orthorhombic FeYB$_{14}$ (Imma, orthorhombic) | DFT-r2SCAN | magnetic moment: 0.00 μB/atom
MoPt5 (Cmmm) | DFT-r2SCAN | unscreened plasma energy of free electrons: 4.75 eV | least unscreened plasma energy over polarisations: 3.66 eV | plasmonic quality −ε1/ε2 at 633 nm: 0.32 | sunlight absorbed by an opaque piece: 29 % | daylight through a 10 nm film: 10 % | width of hyperbolic range: 0.00 eV
triclinic Li$_{3}$FeVP$_{4}$O$_{14}$ (P1, triclinic) | DFT-HSE06 | sizes of the largest moments within atomic spheres (Fe): 3.42 μB | sizes of the largest moments within atomic spheres (V): 1.56 μB
IrPtGe6S2 (P-1) | DFT-r2SCAN | reflectance (450 nm): 48 % | reflectance (550 nm): 48 % | reflectance (633 nm): 47 % | reflectance (650 nm): 46 %
Cu2AuZn (P4/mmm) | DFT-r2SCAN | colour CIELAB (L*): 84 | colour CIELAB (a*): 7 | colour CIELAB (b*): 13 | colour CIELAB (C*): 15
Sc5Ni4Ge6 (Immm) | DFT-r2SCAN | mean interband ε2 from 800 to 2500 nm: 26
Ba8AuP5 (I-4) | r2SCAN+rVV10 | hole mass (in the ab plane): 3.4 m_e | hole mass (along c): 1.6 m_e
orthorhombic Al$_{9}$Ga$_{2}$Zr$_{4}$Si (Pmmm, orthorhombic) | DFT-r2SCAN | nearest neighbours (Al–Al): 2.81 Å | nearest neighbours (Al–Si): 2.81 Å | nearest neighbours (Zr–Al): 2.81 Å | nearest neighbours (Zr–Si): 2.81 Å | nearest neighbours (Zr–Ga): 2.82 Å
orthorhombic Mn$_{3}$Ba$_{4}$O$_{10}$ (Cmce, orthorhombic) | r2SCAN+U shifted to the HSE06 gap | refractive index at 589 nm (along a): 2.22 | refractive index at 589 nm (along b): 2.30 | refractive index at 589 nm (along c): 2.28
AlTa4Te6Se2 (Imm2) | r2SCAN+rVV10 | field gradient Vzz (Al): -0.66 ×10²¹ V/m² | field gradient's asymmetry (Al): 0.47 | quadrupole coupling size (Al): 2.33 MHz | highest NQR line (Al): 0.671 MHz | field gradient Vzz (Se): -2.38 ×10²¹ V/m² | field gradient's asymmetry (Se): 0.19
orthorhombic ScMgCsS$_{3}$ (Cmcm, orthorhombic) | r2SCAN+rVV10 | field gradient Vzz (Cs): 8.76 ×10²¹ V/m² | field gradient's asymmetry (Cs): 0.05 | quadrupole coupling size (Cs): 0.727 MHz | highest NQR line (Cs): 0.156 MHz | field gradient Vzz (Mg): -1.26 ×10²¹ V/m² | field gradient's asymmetry (Mg): 0.46
tetragonal Mo$_{4}$GdC$_{4}$ (I4/m, tetragonal) | DFT-r2SCAN | quadrupole coupling size (Mo): 3.50 MHz | highest NQR line (Mo): 0.982 MHz | field gradient Vzz (C): -1.10 ×10²¹ V/m² | field gradient's asymmetry (C): 0.73
triclinic Ca(H$_{2}$PO$_{4}$)$_{2}$·H$_{2}$O (P$\bar{1}$, triclinic) | r2SCAN+rVV10 | gap slope with pressure: 43.2 meV/GPa | calculated gap slope with log volume: -1.88 eV | calculated least direct gap slope with log volume: -1.63 eV | hydrostatic bulk modulus: 43.4 GPa
monoclinic NbAc$_{2}$LiO$_{6}$ (P2$_{1}$/c, monoclinic) | DFT-r2SCAN | formation energy: -3.31 eV/atom
triclinic RhGe$_{13}$Si$_{17}$P (P1, triclinic) | DFT-r2SCAN | nearest neighbours (Rh–Ge): 2.39 Å
rhombohedral Zn$_{16}$Y$_{2}$Si (R3m, rhombohedral) | DFT-r2SCAN | interband ε2 (3 eV): 23 | interband ε2 (5 eV): 5.5
C12H15Cl3NO5P (P21) | r2SCAN+rVV10 | mean Bader charge (C): 0.30 e | mean Bader charge (H): 0.07 e | mean Bader charge (P): 3.60 e | mean Bader charge (O): -1.31 e | mean Bader charge (N): -1.22 e | mean Bader charge (Cl): -0.16 e
monoclinic Hf$_{3}$ScC$_{4}$ (P2/c, monoclinic) | DFT-r2SCAN | calculated band gap with spin-orbit coupling: 0.00 eV
monoclinic K$_{6}$Si$_{2}$OS$_{6}$ (P2$_{1}$/c, monoclinic) | r2SCAN+rVV10 | bulk modulus: 26 GPa
cubic MnFe$_{2}$Ge (Fm$\bar{3}$m, cubic) | DFT-r2SCAN | permittivity at 633 nm (ε1): 0.28 | permittivity at 633 nm (ε2): 26
MoNi6Cu (P4/mmm) | DFT-r2SCAN | elastic constant (C11): 312 GPa | elastic constant (C12): 185 GPa | elastic constant (C13): 192 GPa | elastic constant (C33): 300 GPa | elastic constant (C44): 143 GPa | elastic constant (C66): 124 GPa
Tl3In3VBr8 (R-3m) | r2SCAN+U+rVV10 shifted to the HSE06 gap | refractive index at long wavelengths: 2.16 | electronic permittivity: 4.65 | refractive index at 589 nm: 2.33 | birefringence at long wavelengths: 0.005 | birefringence at 589 nm: 0.009 | onset of direct absorption at 1 per μm: 2.57 eV
monoclinic Ir$_{3}$La$_{4}$ (C2/m, monoclinic) | DFT-r2SCAN | electrons per atom (filled shells, La 5d): 2.1 | band centre from the Fermi level (filled shells, La 5d): -2.44 eV | electrons per atom (filled shells, La 4f): 0.2 | band centre from the Fermi level (filled shells, La 4f): -2.26 eV | electrons per atom (filled shells, Ir 5d): 8.0 | band centre from the Fermi level (filled shells, Ir 5d): -2.57 eV
double perovskite RuLaCa$_{2}$O$_{6}$ | DFT-r2SCAN | electrons per atom (filled shells, O 2p): 5.0 | band centre from the valence band top (filled shells, O 2p): -2.34 eV